First-principles data

MnO2 (Pbca)
functional: r2SCAN
density: 5.04 g/cm³
energy above competing phases: 41 meV/atom
cohesive energy: 4.94 eV/atom
lab value: MnO2 (phase not stated): cohesive energy = 1299.1 kJ/mol, or 4.4881 eV per atom (298 K); MnO2 (pyrolusite, P42/mnm): density = 5.06 g/cm³ (from specific gravity)

Ti2PTe2 (No. 164)
functional: r²SCAN+rVV10
volume: 22 Å³/atom

sodium vanadium selenide Na3VSe4 (No. 19)
functional: r²SCAN+rVV10
volume: 25 Å³/atom

spinel CuInSnS4 (No. 74), neutral V_Cu defect
functional: r2SCAN
change of the net moment by a vacancy: 0.00 μB

kesterite-type CuZn2InS4
functional: derived from HSE06, and from the study of doping limits (r²SCAN, against HSE06's band edges)
span between the two doping limits: 1.21 eV

Sc7GeN7 (No. 123)
functional: r2SCAN
net moment: 0.0 μB/atom

barium lead titanium oxide Ba4Pb3TiO12 (No. 167)
functional: HSE06
calculated band gap with spin-orbit coupling: 1.74 eV
density: 7.94 g/cm³
energy above competing phases: 20 meV/atom

Mg2AlGe2P5 (C2221)
functional: HSE06
calculated band gap: 2.1 eV

Ti5Fe2Ru8Sn2Si3 (C2/m)
functional: HSE06
calculated least direct gap: 1.05 eV
calculated band gap with spin-orbit coupling: 0.94 eV

Mn3Rh4PdAgIn3 (No. 119)
functional: r2SCAN
remark: the magnetic order is undecided
net moment: 0.0 μB/atom

scandium magnesium carbide Sc2MgC (No. 129)
functional: r2SCAN
volume: 18 Å³/atom

BiAsO3 (No. 19)
functional: r2SCAN
shear modulus: 28 GPa
Young's modulus: 69 GPa

thorium hafnium oxide ThHf2O6 (No. 14)
functional: r2SCAN
density: 9.90 g/cm³
energy above competing phases: 105 meV/atom
cohesive energy: 7.80 eV/atom

sodium mercury telluride Na16Hg3Te8 (No. 139), (213) facet
functional: r²SCAN+rVV10
surface energy: 0.3 J/m2

zinc beryllium selenide ZnBeSe2 (No. 122)
functional: r²SCAN+rVV10
energy of formation: -0.9 eV/atom

strontium calcium uranium oxide SrCaU2O8 (No. 12)
functional: r2SCAN
density: 7.66 g/cm³
energy above competing phases: 4 meV/atom